Computed values

Within OFR2, Bi substituting for Sn in HfCuSn (space group I4/mmm) (1 in 10) (remark: doubtful: it includes the strain energy of another functional's geometry) is found to have a substitution energy E_sub of 0.72 eV.
Within r2SCAN, FrRbK2BrCl3 (space group Pm, #6) is found to have a mean bond length at the Cl site for 6-fold coordination of 3.322 angstrom and a mean bond length at the Br site for 6-fold coordination of 3.393 angstrom.
The (1 0 0) face of ordered Cd0.6Zn0.4S (space group Imm2, #44) (5.9 Å film) was studied in HSE12s, where its conduction band minimum below the vacuum level equals 3.60 eV.
Within PBEsol, Mg6Rh2Pd (space group P-3m1, #164) is found to have a mean density of states in a window of roughly ±0.4 eV centred on E_F of 0.344 states/eV per atom.
Within r2SCAN, phosphorus on the nitrogen site (PN) (next to 5 Sc and 1 Ti) in Sc2TiN3 (space group I4/mmm, #139) (1 in 15) is found to have an a-axis lattice constant of 3.164 angstrom, a unit-cell parameter c of 13.34 angstrom, an avg. dopant–NN distance (6 neighbors) of 2.379 angstrom and a relative change in mean atomic volume of 4.385 %.
Within SevenNet-l3i5 (machine-learned potential), the (10-10) face of Ti3Mo3Ge2Si (space group P-62m, #189) (18.1 Å film) is found to have a surface energy σ of 1.87 J/m².
Niobium on the copper site (NbCu) in theta-Al2Cu (6.25% Nb) was studied in r2SCAN, where its a-axis lattice constant equals 6.061 angstrom, its unit-cell parameter c equals 4.804 angstrom, its avg. dopant–NN distance (10 neighbors) equals 2.642 angstrom and its relative change in mean atomic volume equals 2.165 %.
Ge substituting for C in Nb2AuC (space group P63/mmc) (1 in 8) was studied in r²SCAN-L, where its mean density of states in a window of roughly ±0.4 eV centred on E_F equals 0.622 states/eV per atom.
Experimentally, LaCuSO (1111) has a band gap of 3.1 eV (p-type). Within LDA+U, LaCuSO (space group R3m) is found to have a calculated band gap E_g of 2.22 eV.
Within optB88-vdW, a free-standing 2D crystal of LuOBr (space group R-3m, #166) (2 layers) is found to have a m_e* of 0.91 mₑ.
Mg substituting for Ti (site 1 of 6) in Ti5O9 (space group P-1) (1 in 10) was studied in r²SCAN+rVV10, where its mean density of states in a window of roughly ±0.4 eV centred on E_F equals 0.362 states/eV per atom, its spin polarization around the Fermi energy equals 45.38 %, its net spin magnetization integrated over the cell equals 1.998 Bohr magnetons and its largest local spin magnetic moment μ_spin equals 0.347 Bohr magnetons.
Within PBEsol, neutral phosphorus on the silver site (PAg) in a sheet of Ag2CdP2S6 (33-atom cell, from the pure elements) is found to have a formation energy E_f of 2.14 eV.
In the lab, undoped Cu2CdSnS4 (I-42m) shows a band gap of 1.37 eV. Within WC, lead on the tin site (PbSn) in stannite-type Cu2CdSnS4 (1 in 4) is found to have a calculated maximum gap around the Fermi energy of 0.476 eV and a calculated energy gap between occupied and unoccupied states of 0.000 eV.
Zn substituting for Si in HfCu2Si2 (space group I4/mmm) (1 in 10) was studied in HSE06, where its substitution energy E_sub equals -0.04 eV.
Within HISS, AcZnPO (space group P4/nmm, #129) is found to have a calculated band gap E_g of 1.57 eV.
Within r²SCAN+rVV10, a neutral interstitial oxygen atom (O_i) in MgTa3Fe8 (space group Cm, #8) (36-atom cell) is found to have a mean density of states in a window of roughly ±0.4 eV centred on E_F of 0.650 states/eV per atom, a spin polarization around the Fermi energy of 6.09 %, a net spin magnetization integrated over the cell of 45.98 Bohr magnetons and a largest local spin magnetic moment μ_spin of 2.532 Bohr magnetons.
Within MS1, the (1 1 0) face of CaY2Se4 (space group Imma, #74) (14.5 Å film) is found to have a conduction band minimum below the vacuum level of 3.37 eV.
O substituting for N (next to 2 Ga and 2 In) in InGa4N5 (space group Imm2) (1 in 15) was studied in r²SCAN+D3(BJ)-ATM (remark: doubtful: it includes the strain energy of another functional's geometry), where its substitution energy E_sub equals -1.45 eV.
Within r2SCAN, CdAlBiTe (space group R3m, #160) is found to have a calculated maximum gap around the Fermi energy of 0.379 eV and a calculated energy gap between occupied and unoccupied states of 0.379 eV.
Within r²SCAN+D3(BJ), a neutral vacant tin site (VSn) (next to 2 S and 4 Se) in ordered SnS0.5Se1.5 (space group Pmn2_1, #31) (24-atom cell) is found to have a calculated maximum gap around the Fermi energy of 0.422 eV and a calculated energy gap between occupied and unoccupied states of 0.422 eV.
SrMnRhGe2 (space group I-4m2, #119) was studied in OFR2, where its net spin moment equals 0.50 μB per atom.
The (1 0 0) face of SrAuZnSi2 (space group I-4m2, #119) (8.5 Å film) was studied in r2SCAN, where its mean nearest-neighbour distance equals 2.602 angstrom, its height difference between the highest and lowest nuclei in the film equals 6.652 angstrom and its minimum interatomic distance equals 2.376 angstrom.
Within LDA, Sr2Ga2TaNbO10 (space group P-1, #2) is found to have a m_e* of 0.87 mₑ.
Mg6Ir4ZnCdSi4 (space group Cm) was studied in vdW-DF2 (remark: doubtful: it includes the strain energy of another functional's geometry), where its ΔE_f equals -0.48 eV atom⁻¹.
Within PBEsol, the neutral oxygen self-interstitial (O_i) in H4CoO2Br2 (space group C2/m, #12) (27-atom cell) is found to have a net spin magnetization integrated over the cell of 9 Bohr magnetons and a largest local spin magnetic moment μ_spin of 2.445 Bohr magnetons.
The (110) surface of CaLaS2 (space group P4/mmm) (17.2 Å film) was studied in HSE06, where its calculated band gap E_g equals 0.00 eV.
Lead on the magnesium site (PbMg) in MgPt2 (space group I4_1/amd, #141) (1 in 8) was studied in LDA, where its mean density of states in a window of roughly ±0.4 eV centred on E_F equals 0.456 states/eV per atom.
Silver on the copper site (AgCu) in SrCu4Sn (space group F-43m, #216) (1 in 16) was studied in r2SCAN, where its substitution energy E_sub equals -0.06 eV.
Within r2SCAN, the (101) surface of RuNi2Al3 (space group P4/mmm) (8.4 Å film) is found to have a mean density of states in a window of roughly ±0.2 eV centred on E_F of 0.513 states/eV per atom.
Within PET-OMat-S (machine-learned potential), neutral molybdenum on the tantalum site (MoTa) (site 2 of 2) in ZrTa2MoS8 (space group Pmm2, #25) (24-atom cell, from the pure elements) (remark: doubtful: it includes the strain energy of another functional's geometry) is found to have a formation energy E_f of 0.67 eV.
Within WC, the (1 0 0) face of InGa2Al3P6 (space group C2, #5) (17.6 Å film) is found to have an ionization energy of 5.55 eV.
MgNb2Rh3 (space group P4/mmm, #123) was studied in HSE06, where its calculated band gap E_g equals 0.00 eV.